Calculated properties

r²SCAN run on NiAuZn3 (space group P21/m) finished: lightness (L*) = 81, a* value = 2, CIELAB b* = -2, C* = 3
r2SCAN+U run on Sm2MnTiO6 (samarium manganese titanium oxide) (space group P21/c, no. 14) finished: occupation n_5d per Sm atom = 1.2, Sm 5d-band center vs. VBM (occupied states) = -4.23 eV, occupation n_3d per Mn atom = 5.2, Mn 3d-band center vs. VBM (occupied states) = -2.57 eV, occupation n_3d per Ti atom = 1.9, Ti 3d-band center vs. VBM (occupied states) = -4.55 eV
r²SCAN run on Cu-Zn-Al compound Cu4ZnAl (space group C2/m, no. 12) finished: elastic stiffness C11 = 208 GPa, elastic stiffness C12 = 144 GPa, elastic stiffness C13 = 88.8 GPa, elastic stiffness C22 = 149 GPa, elastic stiffness C23 = 142 GPa, elastic stiffness C33 = 196 GPa
r2SCAN+rVV10 run on C9H10N2S (space group P-1, no. 2) finished: shear modulus G = 4.3 GPa, E-modulus = 11.8 GPa, transverse contraction ratio = 0.36, density = 1.48 g cm⁻³, bulk modulus B = 13.2 GPa, Ranganathan–Ostoja-Starzewski anisotropy index = 10
r²SCAN run on Am-Pd-Au compound Am4Pd3Au (space group Pmm2, no. 25) finished: plasma energy ħω_p = 2.97 eV, rms Fermi velocity ⟨v_F²⟩^(1/2) = 3.90 ×10⁵ m/s, ρλ = 24.9 ×10⁻¹⁶ Ω m², smallest intraband plasma frequency = 2.89 eV, plasma frequency along the direction where it is highest = 3.06 eV, ρ × λ (best axis) = 23.6 ×10⁻¹⁶ Ω m²
r²SCAN run on ZnTe2O5 (space group Pbcn, no. 60) finished: CBM effective mass = 1.20 m0
r2SCAN+rVV10 run on InCrSe3 (indium chromium selenide) (space group P21/m, no. 11) finished: maximum spin moment within an atomic sphere = 2.92 μB
r²SCAN run on Y2Rh5B2Sb (space group P4/mbm, no. 127) finished: reflectance at 450 nm = 48 %, reflectance at 550 nm = 48 %, reflectance at 633 nm = 46 %, reflectance at 650 nm = 46 %
r²SCAN run on Rh-Pd-Zn-In compound RhPdZnIn (space group Pmmm, no. 47) finished: closest Pd–Zn contact distance = 2.71 Å, closest Rh–In contact distance = 2.71 Å
r2SCAN+rVV10 run on Rb4Ba2SnSb4 (space group Cc), 119Sn Mössbauer spectrum finished: δ(Sn) relative to CaSnO3 or SnO2 = 1.81 mm/s, quadrupole splitting (QS) at the Sn site = 0.28 mm/s, Sn-site Vzz = -3.05 ×10²¹ V/m², EFG asymmetry (Sn) = 0.87
r²SCAN run on Zr6C4As (space group Cmcm, no. 63) finished: interband contribution to ε2 at 3 eV = 13, interband contribution to ε2 at 5 eV = 9.4
r²SCAN run on La8Sn5S (lanthanum tin sulfide) (space group I-4, no. 82) finished: S-site Vzz = 2.93 ×10²¹ V/m², EFG asymmetry (S) = 0.00, size of the S NMR quadrupolar coupling CQ = 4.92 MHz, S NQR frequency ν_NQR (highest line) = 2.46 MHz
r²SCAN run on AgCuIn2S4 (silver copper indium sulfide) (space group I-4, no. 82) finished: ⟨q_Bader⟩(Ag) = 0.40 e, ⟨q_Bader⟩(Cu) = 0.55 e, ⟨q_Bader⟩(In) = 1.32 e, ⟨q_Bader⟩(S) = -0.90 e
r2SCAN+rVV10 shifted to the HSE06 gap run on C8H9I3O2Te (space group P-1, no. 2) finished: RI (long-wavelength limit) = 2.28, ε∞ = 5.19, real part of the complex refractive index at 589 nm = 2.73, static electronic birefringence = 0.699, Δn at 589 nm = 1.370, photon energy hν at the 1 per micron onset of direct absorption = 2.37 eV
r2SCAN+U+rVV10 run on FeUBr6 (space group C2/m) finished: valence band DOS mass = 13 m0, hole effective density of states (Nv) at 300 K = 1.2e+21 cm⁻³, spacing between the uppermost valence band and the next one of like spin = 0.01 eV
r²SCAN run on Ti5C4N (space group Immm) finished: shear modulus G = 210 GPa, E-modulus = 500 GPa, transverse contraction ratio = 0.19, density = 5.01 g cm⁻³, bulk modulus B = 271 GPa, Ranganathan–Ostoja-Starzewski anisotropy index = 0.00
r2SCAN+rVV10 run on (N2H5)4(P4O12) (space group P-1, no. 2) finished: formation energy from the elements = -1.02 eV per atom
r2SCAN+U+rVV10 run on TlAgCoBr4 (thallium silver cobalt bromide) (space group I-4, no. 82) finished: electron DOS mass mde = 20 m0, electron effective density of states (Nc) at 300 K = 2.2e+21 cm⁻³, energy difference from the first conduction band to the next with the same spin = 0.00 eV, opposite-spin CB edge relative to the overall CB minimum = 1.23 eV, hole mass = 2.9 m0, valence band DOS mass = 2.4 m0
r²SCAN run on YMnAl11 (space group C2/m) finished: partial DOS of Y 4d states at EF per eV and Y atom = 0.62, partial DOS of Mn 3d states at EF per eV and Mn atom = 0.79, partial DOS of Al 3p states at EF per eV and Al atom = 0.22
r²SCAN run on V-Co-Pt compound V2CoPt8 (space group C2/m, no. 12) finished: closest V–Pt contact distance = 2.65 Å, closest Co–Pt contact distance = 2.70 Å
r²SCAN run on Na2OsCdH6 (space group P-3m1), 189Os Mössbauer spectrum finished: Os isomer shift relative to a ¹⁸⁹Ir source = 0.50 mm/s
r2SCAN shifted to the HSE06 gap run on In2CrTeO8 (space group Cmmm) finished: theoretical blueshift of the absorption onset from the bandgap = 0.85 eV, photon energy hν at the 10 per micron onset of direct absorption = 3.56 eV, direct optical absorption coefficient α at λ = 589 nm = 0.00 per μm, photovoltaic efficiency limit of a 0.5 μm film from direct optical transitions = 2.5 %
r²SCAN run on Sr3PtIn3Ge2 (strontium platinum indium germanide) (space group P-62m, no. 189) finished: closest Pt–In contact distance = 2.92 Å, closest In–Ge contact distance = 2.95 Å, closest Sr–Pt contact distance = 3.15 Å
r2SCAN+U run on CdCoPu2O8 (cadmium cobalt plutonium oxide) (space group Cmmm, no. 65) finished: spacing between the uppermost valence band and the next one of like spin = 0.23 eV
r2SCAN+U run on RbPuSnI6 (rubidium plutonium tin iodide) (space group P312, no. 149) finished: closest Pu–I contact distance = 3.12 Å, closest Sn–I contact distance = 3.18 Å, closest Rb–I contact distance = 3.68 Å
r²SCAN run on Pd4Cu5Sb (palladium copper antimonide) (space group P-1, no. 2) finished: density of states at the Fermi level = 0.28 per eV per atom
r2SCAN+U+rVV10 run on Rb3LiMn2Cl8 (rubidium lithium manganese chloride) (space group P-3m1, no. 164) finished: conduction-band effective mass parallel to the ab plane = 0.74 m0, electron effective mass along the c axis = 0.70 m0
r²SCAN run on Mg-Rh-Zn compound MgRh2Zn8 (space group C2/m, no. 12) finished: density of states at the Fermi level = 0.28 per eV per atom
r2SCAN+rVV10 run on C6H16Cl2P2Sn (space group P-1, no. 2) finished: formation energy from the elements = -0.31 eV per atom
r²SCAN run on Mn3Pt12Zn (space group P4/mmm) finished: shortest Pt–Pt bond length = 2.75 Å, closest Pt–Zn contact distance = 2.75 Å, closest Mn–Pt contact distance = 2.76 Å
r²SCAN run on EuLu2F8 (europium lutetium fluoride) (space group C2/m, no. 12) finished: atomic volume = 12.7 Å3/atom
r²SCAN run on Ca-Y compound CaY4 (space group I4/m, no. 87) finished: ⟨V_Bader⟩(Ca) = 18.3 Å^3, ⟨V_Bader⟩(Y) = 38.6 Å^3